acetone adsorbed on α-cristobalite SiO2(101) with 2.4 OSiMe3 and 2.4 OH per nm² (coverage 0.61 per nm², reacted: C4H9O (with CH3 from the surface, on Si)) was studied in RPBE-D3//r²SCAN+rVV10 (remark: not checked against measurements; one of several forms of this termination; other products may be lower), where its reactive adsorption energy from the gas (negative if exothermic) equals -1.39 eV.

SiH₂ precursor or reactant on a fluorinated α-Al₂O₃(0001) surface with 15.3 bridging fluorine atoms per nm² (coverage 0.73 per nm², reacted: SiH2F (with F from the surface, on Al)) was studied in rev-vdW-DF2//r²SCAN+rVV10 (remark: not checked against measurements; other products may be lower), where its reactive adsorption energy from the gas (negative if exothermic) equals -0.50 eV.

InMe3 adsorbed on Si(111), with one Cl on each top Si atom (coverage 0.87 per nm², reacted: split into InC2H6Cl (with Cl from the surface, unbound) and CH3 (on Si), 1 In-C bond opened) was studied in RPBE-D3//r²SCAN+rVV10 (remark: not checked against measurements; other products may be lower), where its reactive adsorption energy from the gas (negative if exothermic) equals -1.41 eV.

Zr(NMe2)4 adsorbed on hydroxylated monoclinic HfO2(-111), with 2.3 terminal OH, 2.3 bridging OH and 2.3 H2O per nm² (coverage 0.76 per nm², reacted: ZrC8H26N4 (with H2 from the surface, on O)) was studied in ωB97M-V//r²SCAN+rVV10 (remark: not checked against measurements; other products may be lower), where its reactive adsorption energy from the gas (negative if exothermic) equals -2.14 eV.

thiophene adsorbed on Co(0001), with a full layer of H in fcc hollows (coverage 1.19 per nm², reacted: C4H6S (with H2 from the surface, on Co)) was studied in rev-vdW-DF2 (remark: not checked against measurements; other products may be lower), where its reactive adsorption energy from the gas (negative if exothermic) equals -0.53 eV.

Within RPBE-D3//r²SCAN+rVV10, O₂ adsorption on Ge(100)-2×1 with a single Cl on each atom of every dimer (coverage 0.78 per nm², reacted: 2 of its O on 1 Ge, inserted into a surface bond, and in the surface 1 Ge-Ge bond opened) (remark: not checked against measurements; other products may be lower) is found to have a reactive adsorption energy from the gas (negative if exothermic) of -0.69 eV.

CF₂ on Ru(0001) bearing a (2×2) quarter layer of O at hcp sites (coverage 0.99 per nm², reacted: split into CF (on Ru) and F (on Ru), 1 C-F bond opened) was studied in r²SCAN+rVV10 (remark: not checked against measurements; other products may be lower), where its reactive adsorption energy from the gas (negative if exothermic) equals -3.49 eV.

ZnEt2 adsorbed on bare Si0.5Ge0.5(100), with buckled dimers (p(2×2)) (coverage 0.82 per nm², reacted: split into ZnC2H5 (on Ge) and C2H5 (on Si), 1 Zn-C bond opened) was studied in r²SCAN+rVV10 (remark: this method missed its lab check; one random arrangement of the alloy; other products may be lower), where its reactive adsorption energy from the gas (negative if exothermic) equals -2.84 eV.